Calculated properties

Crystal; System; Functional; Remark; log10(k_des/s⁻¹) of the gaseous product at 400 °C; log10 of the reaction probability per surface collision at 400 °C
amorphous SiO2 with 4.1 OH per nm²; "reaction O-H* + MoO2Cl2 → O-MoO2Cl* + HCl at a full inhibitor layer of (dimethylamino)trimethylsilane (bound by SiMe3(NMe2) + H* → SiC3H9* + C2H7N; 2.8 per nm²), less one molecule per cell,, 1.45 nm² cell, gas at 10 Pa"; transition-state theory on r2SCAN+rVV10; "not checked against measurements; one patch of a glass that a learned potential made; the slab has a lower form; with estimated vibrations"; 12.4; -6.3